* monoclinic ZnAu2GeS2Se2 (No. 5): HSE computed band gap 1.46 eV
* GaAl3N4 (Cm), -1.5% biaxial strain in the (001) plane, other dimensions held: GGA-PBEsol strain energy E_s 7.717 meV/atom, average in-plane stress (tensile positive) -7.516 GPa